Calculated properties

crystal & space group & case & functional & remark & result \\
\hline
thermal ALD of Ni2Al3 on Al-terminated Ni2Al3(10-11) from Ni(dmap)2, then AlH(CH3)2 & - & doses: 10 Pa for 2 s then 100 Pa for 10 s, with 5 s purges, dmap: 1-dimethylamino-2-propoxide & a mean-field microkinetic model on r2SCAN+rVV10//rev-vdW-DF2 (worse than guessing on published processes) & this model missed its lab check; growth from the precursor alone may be false; the precursor already loosens a ligand as it lands; the model has no sink for the precursor's carbon, so any that stays limits growth; saturation is unsure, as dense layers rebuild the surface; growth; the amount may depend on the film's assumed reach; the co-reactant alone keeps depositing its own metal & net GPC (Al, 100 °C) 9.3 atoms/nm²; net GPC (Ni, 100 °C) 6.2 atoms/nm² \\
amorphous In-Zn oxide (In:Zn = 1:3) & - & O atom (bonded to 4 Zn; 2.34 Å from the defect) at an O vacancy holding two H (charge +2; as one H on metal and a hydroxyl; the missing O was bonded to 1 In and 3 Zn; nearest metals In at 1.9 Å, Zn at 2.2 Å, Zn at 2.2 Å, Zn at 2.3 Å and In at 3.3 Å) & HSE06 on r2SCAN geometries & such values missed their lab check; a learned potential made the glass & NQCC C_Q for ¹⁷O -2.10 MHz \\
a-Si:H with 10 at.% H (H₁₂Si₁₀₈ model) & - & reaction Si-Si + HBr → Si-Br + H-Si of one molecule with one Si-Si bond, representative site, bond length 2.35 Å, first shell of attacked Si: 4 Si, first shell of leaving Si: 4 Si at 98°, 100°, 102° to the bond & r2SCAN on r2SCAN+rVV10 geometries & the same calculation in r2SCAN+rVV10 missed its lab check on reaction energies; a learned potential made the glass; some cells of the glass have a lower form; the molecule splits at another bond first & reaction energy ΔE referenced to the isolated molecule and the bare glass, negative if favorable 2.26 eV \\
monoclinic zirconium dioxide & P2₁/c & titanium–strontium complex (TiZr–SrZr), lowest formation energy configuration for each q & DD-r2SCAN & not checked against measurements & relaxation volume ΔV_rel of the -2 charge state, Fermi energy at the valence band edge 12.4 Å³; defect relaxation volume in charge state -2 at EF = E_CBM 11.8 Å³; formation energy shift per percent of tensile biaxial (001) strain, q = -2, at EF = EV -158 meV/%; strain coefficient of the formation energy for uniaxial stress along [100], tension positive, charge state q = -2, EF = VBM -140 meV/% \\
the reaction Ni(Me-amd)2* → Ni(CH3NC(CH3)NCH2)(Me-amd)* + H* on Ni/Si-terminated NiSi(010) (axes b < a < c) & - & Me-amd: N,N'-dimethylacetamidinate & rev-vdW-DF2 & the surface itself rearranges; the barrier may be too low, as DFT didn't follow the whole path & breaking C-H bond distance at the TS 2.10 Å; magnitude of the imaginary frequency at the transition state in the rigid-slab approximation 130 cm⁻¹; net Bader charge of the adsorbate at the transition state -1.49 e; ZPE correction to the forward barrier -0.18 eV \\
reaction MoO2(acac)2* → MoO2(CH3C(O)CC(CH3)O)(acac)* + H* on Mo(110) precovered with 24.0 B per nm² & - & 1.75 nm² cell, acac: acetylacetonate & r2SCAN+rVV10//rev-vdW-DF2 & the same calculation in rev-vdW-DF2 missed its lab check on clean surfaces' barriers; the barrier may be too high, as the path starts above the reactants' lowest state; the search may have missed a lower arrangement of the layer; it binds differently on the clean surface & ΔΔE_TS (covered − clean, each vs. gas phase) 4.76 eV \\
hydroxylated wurtzite ZnO(0001), with 5.6 bridging OH per nm² & - & ordered monolayer of the aminosilane C10H17NSi (O-H* + R-SiMe2(NMe2) → O-SiMe2R* + HNMe2, R = phenyl) & r2SCAN+rVV10 on rev-vdW-DF2 geometries & this kind of calculation missed its lab check; the polar slab has an unscreened field; at one density or more, includes a rearrangement of the surface & grafting density that minimizes the energy per molecule (candidates 2.22 and 2.77) 2.22 molecules/nm² \\
additional H atom in a-Ru₇₀Ta₃₀ & - & for 50% equilibrium filling of the most stable site under ideal H₂ gas, averaged over the simulated samples & r²SCAN & this method missed its lab check on diffusion barriers; a learned potential made the glass & log₁₀(p/bar) of the gas at 25 °C -0.9; log₁₀(p/bar) of the gas at 100 °C 0.6; log₁₀(p/bar) of the gas at 400 °C 3.2 \\
IrCl(CO)₃* → Ir(CO)₃* + Cl* step on IrSi(011) with Si termination, axes b < a < c, and 10.2 H per nm² preadsorbed & - & cell cross-section 1.57 nm^2 & rev-vdW-DF2 & this method missed its lab check on clean surfaces' barriers; the layer rearranges into a higher form than its reference, and a lower one may exist; any barrier to entering the layer is left out & ETS relative to the gas-phase reactant -1.67 eV \\
amorphous In-Ga-Zn oxide (In:Ga:Zn = 2:3:1) & - & Ga atom (bonded to 5 O; 3.47 Å from the defect) at interstitial H (charge +1; as a hydroxyl; nearest metals Ga at 2.6 Å, Ga at 2.6 Å, In at 2.7 Å, Zn at 2.8 Å and Ga at 2.8 Å) & r²SCAN & not checked against measurements; a learned potential made the glass; includes a lasting rearrangement of the glass; without the cell's charged background, about 0.2 eV higher per unit of positive charge; with the core hole its sign may differ & Ga 1s binding energy shift in the initial-state approximation, relative to the Ga mean in the pristine film -0.23 eV; initial-state contribution to the Ga 1s binding energy shift, referenced to the same atom with no defect present -0.08 eV \\
indium zinc oxide (amorphous, 1 In per 1 Zn) & - & In atom (bonded to 5 O; 3.81 Å from the defect) at an O vacancy with one H 2.3 Å away (charge -1; as H on metal; the missing O was bonded to 1 In and 3 Zn; the metals nearest to the vacant site are In at 1.5 Å, Zn at 1.7 Å, Zn at 1.9 Å, Zn at 2.4 Å and Zn at 3.4 Å) & HSE06 on r2SCAN geometries & such values missed their lab check, which had only other elements; a learned potential made the glass; it may ionize in a larger cell; metals trap two of the electrons, and in HSE06 such forms are almost never as stable as charge +1 & C_Q(¹¹⁵In) -134 MHz \\
Si-site B at the commensurate B20 CoSi(001)/TiN(111) heterointerface, N-terminated on the TiN side & - & solute coverage 1 atom per 1.15 nm², 6:15 coincidence cell, 0° rotation, TiN strained 1.5% and -2.4% & r²SCAN & not checked against measurements; an idealized interface, with no sites tried inside the TiN; r2SCAN probably overstates its magnetism; may not be fully relaxed; the host has moments that may be an artifact; the interface was relaxed in a higher electronic state; the solute relaxes over 1 Å off that site & E_seg at the most stable segregation site, relative to a substitutional site in bulk CoSi (negative if bound) -0.85 eV \\
antipolar Pbca-Hf₀.₅Zr₀.₅O₂ with 3.12% of the host cations replaced by strontium and 1.56% of the oxygen sites left vacant to compensate & - & epitaxially strained to the (001) plane of the polar phase at -1% biaxial strain, in its own lowest-energy orientation, single Zr₁₆Hf₁₅SrO₆₃ SQS & r2SCAN+rVV10 & not checked against measurements & shortest axis of the pseudocubic unit cell 4.996 Å; intermediate pseudocubic lattice parameter 5.117 Å; longest edge of the pseudocubic cell 5.209 Å \\
Si(111) with a monolayer of H (one on each outermost Si atom) & - & etch step (*Si)GeI3 + H2O(g) → *SiH + GeI3(OH)(g) (H2O breaking the last Ge-Si back bond), supercell cross-section 1.15 nm² & r2SCAN+rVV10 & this method missed its lab check on barriers; a lower path may exist; a structure isn't fully relaxed & Ea (from the adsorbed state) 2.23 eV; relative TS energy (separated reactants = 0) 1.96 eV; energy barrier for the back reaction from the adsorbed product complex 1.87 eV; overall Ea (max. rise from any state to a later one, incl. desorption) 2.23 eV \\
alpha-aluminum oxide & R3̄c & tungsten in an interstitial position (Wᵢ), total magnetic moment 1 μB for q = -1 and 0 μB for q = -2 & HISS + one-dimensional multiphonon theory with HSE06 coupling & one charge is never the lowest (negative U); such values missed their lab check badly, and real capture can be far faster & electron-capture cross section of the -1 charge state at 300 K, direct multiphonon process 1.1e-18 cm² \\
O vacancy with 2 N in place of 2 O beside it near the interface of orthorhombic Hf0.5Zr0.5O2(100) on amorphous SiO2 & - & in o-Hf₀.₅Zr₀.₅O₂, 0.3 Å away from interface 1 & r²SCAN & one site in one model; a metastable level in HSE06; the defect moves or rebonds away from this site; includes a wider rearrangement of the stack; the same calculation in HSE06 missed its lab check & Et − EV (+2/+1, o-Hf₀.₅Zr₀.₅O₂) 0.91 eV; Et − EV (+1/0, o-Hf₀.₅Zr₀.₅O₂) 0.95 eV \\